harmonic transition-state theory on optB88-vdW//rev-vdW-DF2 gives the elementary step *C6H6 → *cyclo[CCHCHCHCHCH] + *H on the Mo(111) facet (remark: the same calculation in rev-vdW-DF2 missed its lab check on barriers) a base-10 logarithm of the forward reaction rate constant in s⁻¹ at 200 °C of 4.1, a base-10 logarithm of the forward reaction rate constant in s⁻¹ at 300 °C of 5.7, a base-10 logarithm of the forward reaction rate constant in s⁻¹ at 400 °C of 6.9, a log₁₀(k_−1/s⁻¹), reverse step, per site with θ = 1 for each reacting adsorbate, T = 300 °C of 5.8 and a log10 of the reaction probability per gas-surface collision at 300 °C of 0.0.
optB88-vdW//r²SCAN+rVV10 predicts that the reaction Ru(EtCp)2 → Ru(EtCp)* + EtCp* (Ru(EtCp)2 = bis(ethylcyclopentadienyl)ruthenium) at a full inhibitor layer of butylamine (bound by BuNH2 → C4H10N* + ½ H2; 6.1 per nm²) on bare Cu(111) (1.48 nm² cell) (remark: not checked against measurements; a surface atom is drawn up, over an unknown barrier; from a constrained structure, not a true saddle; its electronic state is in doubt) has an energy of the transition state with respect to the separated reactants of 3.58 eV, an activation energy Ea referenced to the adsorbed state of 4.13 eV and a shift of the transition-state energy by the inhibitor, inhibited less uninhibited surface, each at its best site of 3.81 eV.
ωB97M-V//ωB97X-D3(BJ) predicts that the CO⁺ + Mo(C4H6)(CO) + 2e⁻ fragmentation channel of gas-phase Mo(C4H6)(CO)2 under electron impact (ligand: butadiene) (remark: not checked against measurements) has a thermochemical threshold at 0 K of 15.94 eV.
optB88-vdW//rev-vdW-DF2 gives the reaction Ni(EtCp)2(g) + 6 Al(CH3)2Cl(g) → NiAl3(s) + 3 Al(CH3)Cl2(g) + 23/7 cyclo[C(CHCH3)CHCHCHCH](g) + 131/14 H2(g) (remark: this method missed its lab check, putting depositions too far uphill) an electronic energy of reaction of 5.30 eV, a ΔG at 200 °C with each gas at 1 bar of -0.14 eV, a ΔG at 300 °C with each gas at 1 bar of -0.95 eV and a ΔG at 400 °C with each gas at 1 bar of -1.79 eV.
PBEsol (partly with r²SCAN force constants) + T-matrix and Boltzmann transport predicts that N incorporated on the As sublattice (N_As) in cubic BAs (F-43m) (neutral charge state, defect density 1×10²⁰ cm⁻³) (remark: the same calculation in r2SCAN missed its lab check) has an average phonon-defect scattering rate at 1.5 THz due to force-constant changes only of 0.026 ns⁻¹, an average phonon-defect scattering rate at 2 THz due to force-constant changes only of 0.086 ns⁻¹, an average phonon-defect scattering rate at 3 THz due to force-constant changes only of 0.73 ns⁻¹, an average phonon-defect scattering rate at 4 THz due to force-constant changes only of 4.4 ns⁻¹, an average phonon-defect scattering rate at 6 THz due to force-constant changes only of 33 ns⁻¹ and an average phonon-defect scattering rate at 8 THz due to force-constant changes only of 69 ns⁻¹.
optB88-vdW//rev-vdW-DF2 predicts that Sc7Cl10 (C2/m) (remark: not checked against measurements; has imaginary modes; open d shells are described poorly without a U) has a formation energy from the elements of -1.96 eV atom⁻¹.
B2GP-PLYP-D3(BJ)//ωB97X-D3(BJ) predicts that the gas-phase dissociative ionization e⁻ + SiCl2(NHtBu) → SiCl(NHtBu)⁺ + Cl + 2 e⁻ (remark: not checked against measurements) has a thermochemical threshold at 0 K of 11.04 eV.
DFT (r2SCAN) gives an In atom (bonded to 6 O; 3.74 Å from the defect) at an O vacancy holding one H (charge -1; as H on metal; the missing O was bonded to 1 In and 3 Zn; nearest metals In at 1.4 Å, Zn at 1.8 Å, Zn at 2.1 Å, Zn at 2.7 Å and Zn at 3.3 Å) in amorphous In-Zn-O with In:Zn = 1:3 (remark: not checked against measurements; a learned potential made the glass; it may ionize in a larger cell; metals trap two of the electrons, and in HSE06 such forms are almost never as stable as charge +1; without the cell's charged background, about 0.2 eV higher per unit of positive charge; with the core hole its sign may differ) an In 1s binding energy shift in the initial-state approximation, relative to the In mean in the pristine film of 0.00 eV and a change in the atom's initial-state In 1s binding energy on introducing the defect of 0.14 eV.
ωB97M-V//ωB97X-D3(BJ) predicts that gaseous AuBr2 (name: gold dibromide) has a contribution of bromine 4p atomic orbitals to the molecular orbital that loses an electron on vertical ionization of 86 %, a contribution of gold 5d atomic orbitals to the molecular orbital that loses an electron on vertical ionization of 13 % and a r_rms of the orbital vacated on vertical ionisation of 2.5 Å.
optB88-vdW//rev-vdW-DF2 predicts that the conversion of surface-bound Sc(C5H5)2Cl and Al(CH3)3 into surface-bound Sc(C5H5)2 and Al(CH3)3Cl on the Al3Sc(111) slab with mixed Al/Sc termination (remark: this method puts whole depositions too far uphill; an adsorbate has partly split) has a reaction energy with each species adsorbed separately of 0.46 eV.
r²SCAN with a full core hole predicts that an O atom (neighbours Ga at 1.91 Å (which has 4 O), Zn at 2.01 Å (4 O), In at 2.26 Å (5 O), In at 2.28 Å (5 O); 2.14 Å from the defect) at an O vacancy (charge +2; the missing O was bonded to 1 In, 1 Ga and 2 Zn; nearest metals Zn at 2.0 Å, Ga at 2.1 Å, In at 2.3 Å, Zn at 2.8 Å and Zn at 3.0 Å) in amorphous phase of In-Ga-Zn-O with 5:1:6 cation stoichiometry (remark: such values missed their lab check; a learned potential made the glass) has a defect-induced shift of the same atom's O K-edge onset of -0.17 eV and an O K-edge absorption centroid shift relative to the same atom without the defect of -0.02 eV.
r²SCAN+rVV10 gives the reaction Zr* + 4 F* + 3 Hacac(g) → Zr vacancy + ZrF(acac)3(g) + 3 HF(g) at a top Zr atom (originally bonded to 6 F) on (-111) face of β-ZrF4 (1.80 nm² slab cell) (remark: this method missed its lab check on which materials etch) an overall reaction energy per removed atom of 2.54 eV.
transition-state theory on HSE06-D3(BJ)//r²SCAN+rVV10 predicts that the reaction Ga(CH3)3(g) + H* → Ga(CH3)2* + CH4(g) (exchange with a surface group; the molecule's C atom bonds to the surface group's H atom, and the rest of the molecule stays on the surface) at a surface P atom on H:InP(001)-2×2 (1.39 nm² periodic cell with one H atom on every dimer) (remark: not checked against measurements) has a log₁₀ of the rate of crossing the barrier from the gas, per free site, in s⁻¹, at p = 1 Torr and T = 400 °C of 0.9, a log₁₀ of the rate of crossing the barrier from the gas, per free site, in s⁻¹, at p = 1 Torr and T = 550 °C of 0.8, a log₁₀ of the rate of crossing the barrier from the gas, per free site, in s⁻¹, at p = 1 Torr and T = 700 °C of 0.8, a log10[k(400 °C)/s⁻¹], starting from the adsorbed state of 5.5, a log10[k(550 °C)/s⁻¹], starting from the adsorbed state of 6.8 and a log10[k(700 °C)/s⁻¹], starting from the adsorbed state of 7.7.
optB88-vdW//rev-vdW-DF2 predicts that the reaction 1/2 CoSi(s) + SiH2I2(g) → 1/2 CoSi2(s) + 1/2 SiI4(g) + H2(g) (remark: not checked against measurements) has an electronic energy of reaction of -0.16 eV, a ΔG at 200 °C with each gas at 1 bar of -0.34 eV, a ΔG at 300 °C with each gas at 1 bar of -0.37 eV and a ΔG at 400 °C with each gas at 1 bar of -0.41 eV.
r²SCAN on r²SCAN+rVV10 geometries predicts that a free film of θ (C2/m) Al2O3 (with water at a chemical potential of -1.0 eV from a free molecule's energy at 0 K, from bulk and surface energies alone) (remark: the same calculation in r2SCAN+rVV10 missed its lab check; rough under about 2 nm) has a thickness below which it is more stable than the α (corundum, R-3c) phase (at that phase's density) of 1.5 nm.
r²SCAN-D4/SMD//B3LYP-D4 gives F⁻-assisted hydrolysis of the Si–O bond in Si(OSiH3)(OH)2-OSiH3 (SiO2 cluster model) in aqueous solution (1 M etchant, 3 more waters treated explicitly, associative channel) (remark: this method missed its lab check; the change with temperature is unreliable) a log10 of the per-bond transition state theory rate in s⁻¹ at 80 °C in 1 M etchant of 1.6.
TASK predicts that a C vacancy near the interface of SiO2 on 4H-SiC(11-20) (6.8 Å into the 4H-SiC from interface 2, at a site bonded to 4 Si) (remark: one site in one model; the same calculation in HSE06 missed its lab check) has a Fermi level above the 4H-SiC VBM at which charge states +2 and +1 have equal formation energy of 1.32 eV, a Fermi level above the 4H-SiC VBM at which charge states +1 and 0 have equal formation energy of 1.36 eV and a Fermi level above the 4H-SiC VBM at which charge states 0 and -2 have equal formation energy of 2.50 eV.
CCSD(T)//ωB97X-D3(BJ) gives vapor-phase CF2ICF2I splitting into two neutral CF2I species (parent molecule: tetrafluoro-1,2-diiodoethane) (remark: not checked against measurements) a dissociation energy at 0 K of 3.68 eV.
r²SCAN+rVV10 predicts that the band of the twist of BH2 bonded to Ge and Si (mixed with the Ge-B stretch of BH2 bonded to Ge and Si; the higher in wavenumber of 2 such; one mode per cell) at the reacting site after the step BH3(g) + H* → BH2* + H2(g) (at a surface Ge atom next to Si) on H-covered Si(001)-2×1 (2.4 nm² cell) (remark: the product may have lower forms) has a share of the assigned vibration in the band of 46 %.
r²SCAN+rVV10 gives the reaction Si-N + H2S → Si-SH + H-N of one molecule with one Si-N bond in Si3N4 in non-crystalline form (state: product, site: one 1.82 Å bond selected for low TS energy, attacked Si neighbours: 4 N, leaving N neighbours: 3 Si, angles to the bond at N: 90°, 134°) (remark: a learned potential made the glass; other bonds change too) a QTAIM charge of the attacked Si center of 3.00 e, a Bader charge of the leaving nitrogen of -1.93 e, a QTAIM charge of the molecule's S atom of -0.70 e and a transferred-H Bader charge of 0.40 e.
hybrid DFT (HSE06) gives Si on Al's site next to a vacancy of Al in wurtzite AlN (P63mc) (in its lowest form at each charge) (remark: not checked against measurements) a relaxation volume for q = -1, EF at the VBM of 1.0 Å3, an Ω_rel for q = -1 with EF at the conduction-band minimum of -5.9 Å3, a change in formation energy per unit tensile biaxial strain in the (001) plane for charge state -1 with the Fermi level at the valence band maximum of -146 meV/%, a strain sensitivity of the defect formation energy under [100] uniaxial tensile stress, signed minimum over orientations (q = -1, Fermi level at VBM) of -71 meV/% and a max. dE_f/dε over orientations (uniaxial stress ∥ [100], tensile ε > 0, q = -1, EF = E_VBM) of -26 meV/%.
CCSD(T)//PBE0-D3(BJ) gives the gas-phase reaction La(iBu)3 → La(iBu)2 + iBu (remark: not checked against measurements; the program warned about an electronic state) a BDE_298 of 279.3 kJ/mol.
rev-vdW-DF2 predicts that AlH(N(CH3)2) on IrAl(110), mixed Al/Ir termination (remark: a bond is so stretched that an adsorbate may be little more than its pieces) has a net adsorbate charge (Bader partitioning of the electron density) of 1.08 e, an adsorbate-induced work function change, one adsorbate per 1.02 nm² of -0.65 eV and a highest harmonic wavenumber of the adsorbate of 2993 cm⁻¹.
a collision-limit estimate on PBE0-D3(BJ) gives the gas-phase reaction [Be(NMe2)2]2 → 2 Be(NMe2)2 (remark: not checked against measurements) a log10 of an upper bound on the high-pressure rate constant in s⁻¹ at 200 °C of -5.5, a log10 of an upper bound on the high-pressure rate constant in s⁻¹ at 300 °C of -1.1 and a log10 of an upper bound on the high-pressure rate constant in s⁻¹ at 400 °C of 2.0.
DD-r²SCAN gives a vacancy on the O sublattice (V_O) in zircon-type HfSiO4 (ground-state structure at each charge state q) (remark: not checked against measurements) a lowest principal value of the elastic dipole tensor for q = +2, EF = E_VBM (positive = expansive) of -5.3 eV, an intermediate principal component of the defect elastic dipole in charge state +2, Fermi energy at the valence-band maximum, positive for a defect that expands the host of 1.8 eV and an elastic dipole tensor, max. principal value (q = +2, EF at VBM, > 0 for expansion) of 12.6 eV.
ωB97M-V without VV10//ωB97X-D3(BJ) gives gaseous Sn(NHMe)(NEtMe) (name: (ethylmethylamido)(methylamido)tin) (remark: not checked against measurements) a mean static electronic polarizability ⟨α⟩ of 17.1 Å3.
rev-vdW-DF2//r²SCAN+rVV10 predicts that the reaction H2(g) → H* + H* (dissociative adsorption; H goes to the In adatom and H to the In rest atom) at an adatom and the nearest rest atom (bare In and bare In) on clean InN(0001) with a 2×2 In-adatom reconstruction (in-plane supercell area 1.30 nm²) (remark: r2SCAN+rVV10 missed its lab check on barriers; the path was followed in a higher electronic state) has an Ea (relative to the adsorbed state) of 0.60 eV, a barrier for the reverse reaction of 1.03 eV and an overall activation energy, largest rise from any state to a later one of 0.60 eV.
harmonic transition-state theory on optB88-vdW//rev-vdW-DF2 predicts that the dissociation step CH2C(ad) → CH2(ad) + C(ad) on δ-Ni2Si(100) with nickel termination (unit cell with b < a < c) (remark: the same calculation in rev-vdW-DF2 missed its lab check on barriers) has a base-10 logarithm of the forward reaction rate constant in s⁻¹ at 200 °C of -4.6, a base-10 logarithm of the forward reaction rate constant in s⁻¹ at 300 °C of -1.6, a base-10 logarithm of the forward reaction rate constant in s⁻¹ at 400 °C of 0.5 and a log₁₀(k_−1/s⁻¹), reverse step, per site with θ = 1 for each reacting adsorbate, T = 300 °C of 8.3.
HSE06 ΔSCF on r²SCAN+rVV10 geometries predicts that a Br atom (bonded to Hf of the surface; accepting an H bond from N, accepting 2 H bonds from O) of reacted HBr (split into Br (on Hf) and H (on O)) on amine-functionalized monoclinic HfO2(001) bearing 3.8 bridging NH2 and 3.8 bridging OH groups per square nanometer (surface coverage 0.95 nm⁻²) (remark: its lab check passed, but had no case like this; the surface is metastable, as it has a lower form; other products may be lower) has a binding energy Eb of the bromine 3d5/2 level with respect to the vacuum level of the surface without adsorbates (calibrated to one measured line) of 72.83 eV.
LAK on r²SCAN geometries predicts that an O atom (bonded to 2 In, 1 Ga and 1 Zn; 2.45 Å from the defect) at an O vacancy holding one H (charge -1; as H on metal; the missing O was bonded to 3 In; nearest metals In at 1.9 Å, In at 2.0 Å, In at 2.2 Å, Zn at 3.0 Å and In at 3.1 Å) in am-InGaZnO4 (remark: such values missed their lab check; a learned potential made the glass; it may ionize in a larger cell; metals trap two of the electrons, and in HSE06 such forms are almost never as stable as charge +1) has a NQCC C_Q for ¹⁷O of 1.51 MHz.
r²SCAN+rVV10 gives GaEt3 adsorbed on bare RuAl(110) (coverage 1.00 per nm², intact) (remark: partly dissociated, with a bond stretched by over 18%; at best metastable, as a reacted form is lower in r2SCAN+rVV10) a substrate deformation energy E_def,sub of 0.34 eV, a deformation energy of the adsorbate of 2.12 eV, an interaction energy between the deformed adsorbate and the deformed surface of -4.88 eV and a ΔEc,nl on adsorption (nonlocal dispersion term) of -0.79 eV.
transition-state theory on optB88-vdW//r²SCAN+rVV10 gives the reaction MoCl5 → MoCl4* + Cl* at a full inhibitor layer of aniline (bound by aniline → C6H6N* + ½ H2; 2.0 per nm²), less one molecule per cell, on bare (110) face of tungsten (lateral cell area 1.48 nm², under 10 Pa of gas) (remark: not checked against measurements; with estimated vibrations) a log10[k(400 °C)/s⁻¹] for the adsorbed precursor state reacting of 11.5.